Simulation summary

formula; space group; theory; remark; volume [Å³/atom]
triclinic Zn₅S₃TeSe; P1; PET-OMat-S+D3(BJ) (machine-learned potential); -; 22
trigonal MgHgZnTe₃; P3m1; DFT (PBE); -; 34
monoclinic ordered Mg₀.₅Cd₀.₅Cl₂; C2/m; PBE+D3(BJ); -; 24
rhombohedral RbAgC₂N₂; R3̄; revPBE; -; 30
triclinic B₂NAs; P1; PBE+D3(BJ); doubtful: it relaxed to a cell whose proportions differ from the given one's by over 8%; 11
cubic Fe₃Cu; Pm3̄m; DFT-LDA; -; 10
cubic Nb₆InPb; Pm3̄; PET-MAD-S 1.6 (machine-learned potential); -; 19
orthorhombic Pb₃C₂Sn; C222₁; DFT (PBE); -; 25